DFT results

ordered In0.5Ga0.5Se0.875Te0.125 in Pm, Pb_{In} center (site 1 of 4), with 25% lead | rVV10 | computed occupied-unoccupied gap: 0.000 eV
La4ZnAl2 in R-3m, (10-11) surface, 4.5 Å film | r2SCAN | computed VBM–CBM gap: 0.00 eV
(10-10) La3In2Ge surface in P-3m1, slab thickness = 9.3 Å | PBEsol | computed VBM–CBM gap: 0.00 eV
RhAu2Zn3 in P4/mmm, V_{Zn}^{0} center (14-fold site), 24-atom simulation cell | AM05 | electronic DOS in a window of about ±0.4 eV centered on the Fermi energy: 0.301 states/eV per atom
(100) TiWCu surface in P4/nmm, slab thickness = 4.7 Å | HSE06 | vacuum work function: 3.83 eV
MgAu14Al in P4/mmm, neutral Au vacancy (site 3 of 5), 32-atom cell, from the pure elements | r2SCAN | E_f: 0.46 eV
SrAl2S4 in Cccm, neutral S vacancy (site 2 of 2), 28-atom cell, from the pure elements | MS2 (remark: doubtful: it includes the strain energy of another functional's geometry) | E_f: 3.83 eV
Gd2V2O7 in P-1, neutral Gd vacancy (site 2 of 2), 44-atom cell | r²SCAN0 (remark: not the ground state; doubtful) | computed largest gap near EF: 2.659 eV
Hf2Ge in I4/mcm, In_{Ge} center, 1 in every 8 substituted | PBEsol | electronic DOS in a window of about ±0.4 eV centered on the Fermi energy: 0.522 states/eV per atom
MoSi2 (molybdenum disilicide) in Pnma | r2SCAN | electronic DOS in a window of about ±0.4 eV centered on the Fermi energy: 0.098 states/eV per atom
Co2Pt3Cu in P4/mmm | PBEsol | a: 2.685 Å | unit cell dimension c: 10.88 Å | crystallographic density Dx: 16.24 g/cm3 | mean nearest-neighbour distance: 2.607 Å | minimum interatomic distance: 2.588 Å
PtSi2 in Pnnm, Sn_{Pt} center, 1 in every 8 substituted | HSE06 | electronic DOS in a window of about ±0.4 eV centered on the Fermi energy: 0.205 states/eV per atom